## gamma-InSe (R3m), Cd on the In site (Cd<sub>In</sub>) (site 1 of 2), 1 in every 14 substituted
DFT-PBEsol results
remark: doubtful: it includes the strain energy of another functional's geometry
energy of substitution: 0.73 eV